[DFT-r2SCAN] AlLa2Pt3Si4 (P-4m2): electric field gradient Vzz at La = 5.46 ×10²¹ V/m², asymmetry parameter of the electric field gradient at La = 0.55, absolute value of the nuclear quadrupole coupling constant of lanthanum = 27.2 MHz, highest ν_NQR(La) = 5.64 MHz, electric field gradient Vzz at Al = -2.32 ×10²¹ V/m², asymmetry parameter of the electric field gradient at Al = 0.00
[DFT-r2SCAN] BaLaMnN4 (P21/m): electric field gradient Vzz at Ba = 6.37 ×10²¹ V/m², asymmetry parameter of the electric field gradient at Ba = 0.36, absolute value of the nuclear quadrupole coupling constant of barium = 36.3 MHz, highest ν_NQR(Ba) = 18.6 MHz, electric field gradient Vzz at La = 10.6 ×10²¹ V/m², asymmetry parameter of the electric field gradient at La = 0.86